DFT results

Task: estimate the HSE06 on r2SCAN geometries result for an O atom (bonded to 2 In and 1 Ga; 3.70 Å from the defect) at an O vacancy holding one H (charge +1; as H on metal; the missing O was bonded to 2 In and 2 Zn; nearest metals In at 2.0 Å, Zn at 2.2 Å, In at 2.3 Å, Zn at 2.6 Å and In at 3.4 Å) in amorphous In-Ga-Zn oxide (In:Ga:Zn = 4:2:3) (remark: such values missed their lab check; a learned potential made the glass).
Answer: ¹⁷O C_Q -4.00 MHz

Task: estimate the r²SCAN result for an O atom (bonded to 2 In and 2 Zn; 3.51 Å from the defect) at interstitial H (charge -1; as a hydroxyl; nearest metals Ga at 2.4 Å, Ga at 2.5 Å, In at 2.6 Å, Zn at 3.0 Å and In at 3.1 Å) in amorphous oxide with a metal composition of In:Ga:Zn = 5:1:3 (remark: such values missed their lab check; a learned potential made the glass; it may ionize in a larger cell; metals trap two of the electrons, and in HSE06 such forms are almost never as stable as charge +1; includes a lasting rearrangement of the glass).
Answer: ¹⁷O C_Q 3.80 MHz and EFG asymmetry parameter η 0.34

Task: estimate the r²SCAN result for an O atom (bonded to 1 In and 3 Zn at 1.98 to 2.10 Å) in amorphous oxide with a metal composition of In:Ga:Zn = 1:1:2 (defect-free, quenched sample 2) (remark: such values missed their lab check; a learned potential made the glass).
Answer: ¹⁷O C_Q 4.08 MHz and EFG asymmetry parameter η 0.80

Task: estimate the r²SCAN result for an O atom (bonded to 2 In and 2 Zn; 2.74 Å from the defect) at an O vacancy (charge 0; the missing O was bonded to 2 Ga and 3 Zn; nearest metals Zn at 1.7 Å, Ga at 1.7 Å, Ga at 2.3 Å, Zn at 2.4 Å and Zn at 2.5 Å) in amorphous InGaZnO4 of low density (5.53 g/cm³) (remark: such values missed their lab check; a learned potential made the glass).
Answer: ¹⁷O C_Q 4.10 MHz and EFG asymmetry parameter η 0.10

Task: estimate the r²SCAN result for an O atom (bonded to 4 Zn; 1.81 Å from the defect) at an O vacancy holding two H (charge +2; as one H on metal and a hydroxyl; the missing O was bonded to 3 In and 1 Zn; nearest metals Zn at 1.9 Å, In at 2.2 Å, In at 2.2 Å, In at 2.7 Å and Zn at 3.3 Å) in a-InZnO (In:Zn = 1:1) (remark: such values missed their lab check; a learned potential made the glass; the structure isn't a minimum in HSE06).
Answer: ¹⁷O C_Q 2.12 MHz and EFG asymmetry parameter η 0.23

Task: estimate the r²SCAN result for an O atom (bonded to 3 Ga; 1.70 Å from the defect) at interstitial H (charge -1; as a hydroxyl; nearest metals Ga at 2.5 Å, Ga at 2.6 Å, Ga at 2.6 Å, Ga at 2.6 Å and In at 2.6 Å) in amorphous In-Ga-Zn oxide (In:Ga:Zn = 1:2:1) (remark: such values missed their lab check; a learned potential made the glass; metals trap two of the electrons, and in HSE06 such forms are almost never as stable as charge +1).
Answer: ¹⁷O C_Q -4.07 MHz and EFG asymmetry parameter η 0.85

Q: What does HSE06 on r2SCAN geometries give for an O atom (bonded to 2 Ga and 1 Zn; to 1 In, 2 Ga and 1 Zn without the defect; 1.92 Å from the defect) at an O vacancy (charge 0; the missing O was bonded to 1 In and 3 Ga; nearest metals In at 1.8 Å, Ga at 2.0 Å, Ga at 2.3 Å, Ga at 2.3 Å and Zn at 3.5 Å) in amorphous oxide with a metal composition of In:Ga:Zn = 2:3:1 (remark: such values missed their lab check; a learned potential made the glass)?
A: The ¹⁷O C_Q is 5.23 MHz.

Task: estimate the r²SCAN result for an O atom (bonded to 1 In and 2 Ga; 2.62 Å from the defect) at an O vacancy holding one H (charge -1; as H on metal; the missing O was bonded to 4 In; nearest metals Ga at 1.7 Å, In at 1.7 Å, In at 1.8 Å, In at 3.2 Å and Zn at 3.6 Å) in amorphous oxide with a metal composition of In:Ga:Zn = 4:1:1 (remark: such values missed their lab check; a learned potential made the glass; it may ionize in a larger cell; metals trap two of the electrons, and in HSE06 such forms are almost never as stable as charge +1).
Answer: ¹⁷O C_Q 5.35 MHz and EFG asymmetry parameter η 0.51

Q: What does LAK on r2SCAN geometries give for an O atom (bonded to 2 In, 1 Ga and 1 Zn; 3.31 Å from the defect) at an O vacancy holding one H (charge +1; as H on metal; the missing O was bonded to 2 In and 2 Zn; nearest metals In at 2.1 Å, In at 2.3 Å, Zn at 2.5 Å, Zn at 3.1 Å and In at 3.7 Å) in amorphous oxide with a metal composition of In:Ga:Zn = 2:1:2 (remark: such values missed their lab check; a learned potential made the glass)?
A: The ¹⁷O C_Q is -1.40 MHz.

Q: What does r²SCAN give for an O atom (bonded to 1 In and 2 Ga; 2.66 Å from the defect) at interstitial H (charge -1; as H on metal; nearest metals Ga at 1.5 Å, Ga at 2.5 Å, In at 2.5 Å, Ga at 3.0 Å and Ga at 3.2 Å) in a-InGaO (In:Ga = 1:5) (remark: such values missed their lab check; a learned potential made the glass; usually not the lowest form at this charge; includes a lasting rearrangement of the glass)?
A: The ¹⁷O C_Q is 5.28 MHz and the EFG asymmetry parameter η is 0.82.

Task: estimate the r2SCAN with semicore states result for an O atom (bonded to 3 In and 1 Ga at 1.94 to 2.44 Å) in a-InGaO (In:Ga = 1:1) (defect-free, quenched sample 2) (remark: such values missed their lab check; a learned potential made the glass).
Answer: ¹⁷O C_Q 3.60 MHz

Q: What does r²SCAN give for an O atom (bonded to 1 In and 3 Zn; 2.98 Å from the defect) at an O vacancy holding one H (charge -1; as H on metal; the missing O was bonded to 1 In and 2 Zn; nearest metals Zn at 1.9 Å, Zn at 1.9 Å, In at 2.5 Å, Zn at 3.0 Å and Ga at 3.1 Å) in amorphous oxide with a metal composition of In:Ga:Zn = 1:1:4 (remark: such values missed their lab check; a learned potential made the glass; metals trap two of the electrons, and in HSE06 such forms are almost never as stable as charge +1; includes a lasting rearrangement of the glass)?
A: The ¹⁷O C_Q is 3.81 MHz and the EFG asymmetry parameter η is 0.33.

Task: estimate the r²SCAN result for an O atom (bonded to 2 Ga and 1 Zn; 3.22 Å from the defect) at an O vacancy (charge 0; the missing O was bonded to 3 Ga; nearest metals Ga at 1.5 Å, Ga at 1.9 Å, Ga at 2.5 Å, Ga at 3.1 Å and Ga at 3.5 Å) in amorphous Ga-Zn oxide (Ga:Zn = 5:1) (remark: such values missed their lab check; a learned potential made the glass).
Answer: ¹⁷O C_Q 4.69 MHz and EFG asymmetry parameter η 0.44

Task: estimate the r2SCAN with semicore states result for an O atom (bonded to 2 In and 1 Ga at 1.89 to 2.12 Å) in amorphous oxide with a metal composition of In:Ga:Zn = 3:1:1 (defect-free, quenched sample 3) (remark: such values missed their lab check; a learned potential made the glass).
Answer: ¹⁷O C_Q 3.47 MHz

Task: estimate the HSE06 on r2SCAN geometries result for an O atom (bonded to 3 Ga; 3.82 Å from the defect) at an O vacancy (charge +2; the missing O was bonded to 3 Ga; nearest metals Ga at 2.0 Å, Ga at 2.2 Å, Ga at 2.4 Å, Zn at 3.1 Å and Ga at 3.1 Å) in a-GaZnO (Ga:Zn = 2:1) (remark: such values missed their lab check; a learned potential made the glass).
Answer: ¹⁷O C_Q 6.51 MHz

Q: What does HSE06 on r2SCAN geometries give for an O atom (bonded to 1 Ga and 2 Zn; 3.00 Å from the defect) at interstitial H (charge +1; as a hydroxyl; nearest metals Ga at 2.4 Å, Zn at 2.4 Å, Ga at 2.6 Å, In at 2.9 Å and Ga at 3.1 Å) in amorphous In-Ga-Zn oxide (In:Ga:Zn = 1:3:6) (remark: such values missed their lab check; a learned potential made the glass)?
A: The ¹⁷O C_Q is 5.23 MHz.

Task: estimate the LAK on r2SCAN geometries result for an O atom (of a hydroxyl; neighbours Ga at 1.85 Å (which has 4 O), Zn at 2.18 Å (5 O); H at 0.972 Å; 0.97 Å from the defect) at interstitial H (charge +1; as a hydroxyl; nearest metals Ga at 2.4 Å, Zn at 2.5 Å, Ga at 3.1 Å, In at 3.2 Å and Zn at 3.7 Å) in amorphous In-Ga-Zn oxide (In:Ga:Zn = 3:2:1) (remark: such values missed their lab check; a learned potential made the glass; the sign means little, as η is near 1).
Answer: ¹⁷O C_Q -6.77 MHz and EFG asymmetry parameter η 0.84

Task: estimate the r²SCAN result for an O atom (bonded to 3 In and 1 Zn; 2.81 Å from the defect) at an O vacancy (charge 0; the missing O was bonded to 2 In and 1 Zn; nearest metals Zn at 1.7 Å, In at 1.9 Å, In at 2.1 Å, In at 3.3 Å and Zn at 3.5 Å) in amorphous oxide with a metal composition of In:Ga:Zn = 2:1:3 (remark: such values missed their lab check; a learned potential made the glass; it may ionize in a larger cell).
Answer: ¹⁷O C_Q -0.95 MHz and EFG asymmetry parameter η 0.71

Task: estimate the HSE06 on r2SCAN geometries result for an O atom (bonded to 4 In; 3.90 Å from the defect) at interstitial H (charge -1; as a hydroxyl; nearest metals In at 2.6 Å, In at 2.7 Å, In at 2.7 Å, Zn at 2.8 Å and Ga at 2.9 Å) in amorphous oxide with a metal composition of In:Ga:Zn = 5:1:6 (remark: such values missed their lab check; a learned potential made the glass; metals trap two of the electrons, and in HSE06 such forms are almost never as stable as charge +1; includes a lasting rearrangement of the glass).
Answer: ¹⁷O C_Q -1.91 MHz

Task: estimate the HSE06 on r2SCAN geometries result for an O atom (bonded to 3 Ga; 2.90 Å from the defect) at an O vacancy holding two H (charge +2; as one H on metal and a hydroxyl; the missing O was bonded to 3 Ga; nearest metals Ga at 1.8 Å, Ga at 1.8 Å, Ga at 2.6 Å, Ga at 3.1 Å and Ga at 3.5 Å) in Ga₂O₃ with an amorphous structure (remark: such values missed their lab check; a learned potential made the glass).
Answer: ¹⁷O C_Q 6.13 MHz

Q: What does r2SCAN with semicore states give for an O atom (bonded to 2 Ga and 1 Zn at 1.83 to 2.06 Å) in amorphous oxide with a metal composition of In:Ga:Zn = 1:3:2 (defect-free, quenched sample 4) (remark: such values missed their lab check; a learned potential made the glass)?
A: The ¹⁷O C_Q is 5.37 MHz.